Computed values

Q: What does PBEsol give for Be₂Sn₂P₃As (space group C2, monoclinic) ((001) plane strained biaxially by -2.4%)?
A: The elastic strain energy is 11.13 meV/atom and the mean in-plane normal stress in the tension-positive convention is -3.781 GPa.

Task: estimate the LDA result for MgZnGeO4 (space group Cmc21).
Answer: electron effective mass 0.27 m_e